| compound | space group | case | theory | remark | result |
|---|---|---|---|---|---|
| C₄PSi₂₇ | P1 | widely separated impurity pair | PBEsol | doubtful: the cells may differ in a second way, such as a distortion that only some of them made, so their differences needn't come from the stated change | electronic density of states near the Fermi level (within about 0.4 eV) 0.101 states/eV per atom; pairwise interaction energy ΔE_int (positive = repulsive) 0.465 eV |
| AgAl₂Au₂La | P-3m1 | neutral gold on the aluminum site, 24-site supercell | r2SCAN | - | electronic density of states near the Fermi level (within about 0.4 eV) 0.442 states/eV per atom |
| In₂Se₃Y₇ | C2/m | - | PBEsol | - | electronic density of states near the Fermi level (within about 0.4 eV) 0.859 states/eV per atom |
| VNi2Ga | Fm-3m | - | WC | - | electronic density of states near the Fermi level (within about 0.4 eV) 1.038 states/eV per atom |
| CoGeNi | Pmc2₁ | neutral nickel on the germanium site (next to 3 Co and 7 Ni), 24-site supercell | PBEsol | - | electronic density of states near the Fermi level (within about 0.4 eV) 1.009 states/eV per atom; degree of spin polarisation around EF -21.12 %; cell spin magnetic moment 4.727 μB; largest single-site spin moment (m_max) 0.787 μB |
| TaMo2CN2 | P-6m2 | neutral Ta vacancy, 24-atom cell | optB86b-vdW | - | electronic density of states near the Fermi level (within about 0.4 eV) 0.318 states/eV per atom |
| Zr2PtAu3 | P4mm | Mo substituting for Zr (next to 6 Au and 4 Pt), 1 in 8 | HSE06 | - | electronic density of states near the Fermi level (within about 0.4 eV) 0.334 states/eV per atom; degree of spin polarisation around EF 15.79 %; cell spin magnetic moment 1.788 μB; largest single-site spin moment (m_max) 1.640 μB |
| Pd2In3 | P-3m1 | Ni substituting for In (6-fold site), 1 in 18 | BEEF-vdW | - | electronic density of states near the Fermi level (within about 0.4 eV) 0.443 states/eV per atom |
| CoGe₃Ni₂PdZr₂ | Amm2 | - | HSE12s | - | electronic density of states near the Fermi level (within about 0.4 eV) 0.450 states/eV per atom |
| TiSi2 | P3212 | Nb substituting for Ti, 1 in 9 | PBEsol | - | electronic density of states near the Fermi level (within about 0.4 eV) 0.389 states/eV per atom |
| Heusler InPd₂Ti | - | - | PBEsol | - | electronic density of states near the Fermi level (within about 0.4 eV) 0.759 states/eV per atom |
| Ca2Pt7GaP3 | I-4m2 | neutral Pt vacancy (site 1 of 4), 26-atom cell | HSE06 | - | electronic density of states near the Fermi level (within about 0.4 eV) 0.264 states/eV per atom |